Calculated properties

Task: estimate the r2SCAN+U on a learned potential's paths result for F vacancy migration in tavorite-type Fe(SO4)F [C2/c] (ion charge: -1, path: the easiest).
Answer: migration barrier Em 2.70 eV